DFT results

At the r²SCAN+D4 level, Hg(Al) (next to 3 P and 1 Si) in AlSiP [P3m1, trigonal] (substituted fraction x = 1/18) shows a substitutional energy of 2.38 eV.
According to MACE-MPA-0 (machine-learned potential), Cl(S) in CsYbS2 (cesium ytterbium sulfide) [P63/mmc, hexagonal] (substituted fraction x = 1/16) has a substitutional energy of -2.65 eV.
At the BLYP level, Mo(Mg) in ilmenite-type magnesium metagermanate (substituted fraction x = 1/8) (remark: doubtful: it includes the strain energy of another functional's geometry) shows a substitutional energy of 5.51 eV.
According to PET-OMat-S (machine-learned potential), Ga(Sn) in chalcopyrite cadmium tin arsenide (substituted fraction x = 1/8) has a substitutional energy of -0.12 eV.
According to PBEsol, Ba(Sr) in Sr2MgPd3Ge4 (strontium magnesium palladium germanide) [C222, orthorhombic] (substituted fraction x = 1/6) has a substitutional energy of 0.15 eV.
According to MACE-MPA-0 (machine-learned potential), Al(Ga) (site 5 of 7) in Ga7P3As3Sb [R3m, rhombohedral] (substituted fraction x = 1/21) has a substitutional energy of -0.34 eV.
According to PET-OMat-S+D3(BJ) (machine-learned potential), Te substituting for S (next to 4 Cd) in CdHgSSe [P3m1] (1 in 9) has a substitutional energy of 0.69 eV.
At the SevenNet-l3i5+D3(BJ) (machine-learned potential) level, Se(I) (5-fold site) in Cs3LaI6 (cesium lanthanum iodide) [P42/m, tetragonal] (substituted fraction x = 1/24) shows a substitutional energy of 1.49 eV.
According to PBEsol, Ge(Ag) in L12 Ag3In (substituted fraction x = 1/24) (remark: doubtful) has a substitutional energy of 0.50 eV.
According to rev-vdW-DF2, W(Ta) (site 2 of 4) in Ta-Mo compound Ta7Mo [P2/m, monoclinic] (substituted fraction x = 1/28) (remark: doubtful: it includes the strain energy of another functional's geometry) has a substitutional energy of -0.11 eV.
According to MS-B86bl, Cl(P) in zinc-blende gallium phosphide (substituted fraction x = 1/16) (remark: doubtful: it includes the strain energy of another functional's geometry) has a substitutional energy of 2.75 eV.
According to r2SCAN, Pb substituting for Ag in AgCuAsO4 [I-4] (1 in 4) has a substitutional energy of -1.38 eV.